Simulation summary

SnSi<sub>2</sub>O<sub>6</sub> (space group C222, No. 21) by HSE06@PBE → calculated lowest direct bandgap 4.987 eV
Cu3Zn2Al5 (space group Cm) by DFT (PBEsol) → atomic volume 14.5 Å³/atom
Au7GeSi (space group P3m1) by r2SCAN+rVV10 (remark: doubtful: it includes the strain energy of another functional's geometry) → formation enthalpy 0.16 eV atom⁻¹
ScInAl<sub>2</sub>N<sub>4</sub> (scandium indium aluminum nitride) (space group P3m1, No. 156) by hybrid DFT (HSE06) → calculated bandgap energy 2.71 eV
YScGe (yttrium scandium germanide) (space group I4/mmm, No. 139) by DFT (r2SCAN) → atomic volume 23.3 Å³/atom
WSiAs (space group P4/nmm, No. 129) by PET-OMAD-S (machine-learned potential) (remark: without LO-TO splitting) → ω<sub>max</sub>(Γ) 458 cm-1
CaPd5 (space group P6/mmm), -0.8% biaxial strain in the (0001) plane by SevenNet-0 (machine-learned potential) → minimum optical phonon frequency ω<sub>min</sub> at the Γ point (imaginary modes negative) -32.77 cm-1
Zr<sub>2</sub>NO (space group R-3m, No. 166) by DFT (PBEsol) → a-axis lattice constant 3.217 angstrom, c-axis length 15.84 angstrom, crystallographic density D<sub>x</sub> 7.455 g cm⁻³, nearest-neighbor distance averaged over all atoms 2.253 angstrom, shortest center-to-vertex distance in the O coordination polyhedron 2.333 angstrom, maximum first-shell O–neighbour separation r<sub>max</sub> 2.333 angstrom